Computed values

Fm-3m Pt(100) on F-43m GaSb(100); r²SCAN+rVV10; shortest interatomic distance across the interface 2.44 Å; dipole potential step across the interface 0.756 eV
hexagonal InN(112̄0)/tetragonal InPS₄(100) heterojunction; r²SCAN+rVV10 with HSE06 band edges; band offset VBM(InN) − VBM(InPS₄) 0.536 eV; band offset CBM(InN) − CBM(InPS₄) -2.25 eV
Sn₃Zn₄CdHg₃PbO₁₆ (P1, triclinic); r2SCAN meta-GGA; effective hole mass m_h* along the direction of largest mass 6.33 m_e; splitting between the top two valence bands at the VBM 0.06 eV; minimum energy spacing between the highest and second-highest valence bands near the band edge 0.01 eV; absolute VBM offset between spin channels 0.00 eV
InGaAs₂(001) contacted by Re; r²SCAN with HSE06 band edges (remark: this method failed a lab check: a barrier's change between two contacts on one III–V crystal; this method failed a lab check: a barrier's change between two nitrides or other such compounds on Si or Ge); E_c − E_F at the interface 0.128 eV; E_F − E_v at the interface 0.391 eV